wurtzite AlN alloyed with B at 16.7% of the cation sites, stress-free, one quasi-random Al40B8N48 cell / r2SCAN+rVV10 / density (ρ): 3.329 g/cm3 / effective frequency of polar phonons polarised perpendicular to c: 660 cm-1 / effective polar phonon frequency for E ∥ c: 616 cm-1
polar orthorhombic ZrO2 (space group 29) with a cation-site Ge fraction of 6.25%, (001) film at +1% biaxial strain, one quasi-random Zr30Ge2O64 cell / r2SCAN+rVV10 / density (ρ): 5.906 g/cm3 / effective frequency of the polar lattice vibrations: 281 cm-1